First-principles data

Nd3 Ni2 Sn7(100) (space group Cmmm), no spin by DFT (r2SCAN) -> E_surf 0.82 J/m^2
Ni7 Zr2(010) (space group C2/m), no spin by DFT (r2SCAN) -> E_surf 2.47 J/m^2
Ni19Ge12 (space group C2), (100) surface, no spin by DFT (r2SCAN) -> E_surf 1.48 J/m^2
Mg3 Pt2 Sc3(202̄1) (space group P6̄2m) by DFT (r2SCAN) -> E_surf 1.17 J/m^2
Sr3Sn5 (space group Cmcm), (110) surface by DFT (r2SCAN) -> E_surf 0.51 J/m^2
Sc7V9O24 (space group P1), (11-3) surface by r2SCAN+U+rVV10 -> E_surf 1.34 J/m^2
Ga1 N2 Ti4(0001) (space group P6₃/mmc) by DFT (r2SCAN) -> E_surf 2.42 J/m^2
ThNi4B (space group P6/mmm), (11-22) surface, no spin by DFT (r2SCAN) -> E_surf 1.95 J/m^2
gamma-brass Ag₅Cd₈(110) by DFT (r2SCAN) -> E_surf 0.80 J/m^2
In1 La1 S3(101) (space group Pnma) by DFT (r2SCAN) -> E_surf 0.55 J/m^2
C4 Hf1 Nb4(310) (space group I4/m) by DFT (r2SCAN) -> E_surf 1.95 J/m^2
As1 In3 Se3(310) (space group Cm) by r2SCAN+rVV10 -> E_surf 0.58 J/m^2
ZnSc₂Se₄ spinel(100) by DFT (r2SCAN) (remark: may be polar) -> E_surf 0.64 J/m^2
Sc3Ga5O12 (space group Ia-3d), (100) surface by DFT (r2SCAN) (remark: may be polar) -> E_surf 1.98 J/m^2
Sc6 Se5 Si1(131) (space group C2/m) by DFT (r2SCAN) -> E_surf 0.63 J/m^2
In1 Mg1 Ni1(101) (space group Fddd), no spin by DFT (PBEsol) -> E_surf 1.18 J/m^2
Cu2ZnGeTe3S (space group Cm), (221) surface by r2SCAN+rVV10 -> E_surf 0.53 J/m^2
Ba11 In6 O3(111) (space group I4/mcm) by DFT (r2SCAN) -> E_surf 0.58 J/m^2
Cu5 Ni5 Y2(112) (space group Pmmm), no spin by RPBE -> E_surf 1.46 J/m^2
Ti6ON2 (space group P42/mnm), (111) surface by r2SCAN+rVV10 -> E_surf 2.73 J/m^2
Fe7 Ni5(061) (space group Cmmm) by DFT (r2SCAN) -> E_surf 2.27 J/m^2
Zr2Se3 (space group C2/m), (10-1) surface by DFT (r2SCAN) -> E_surf 0.48 J/m^2
In2 Te5(101̄) (space group C2/m) by r2SCAN+rVV10 -> E_surf 0.22 J/m^2
CoNb8Mo3O32 (space group P1), (001) surface by DFT (r2SCAN) (remark: perhaps lowered by a distortion) -> E_surf 0.76 J/m^2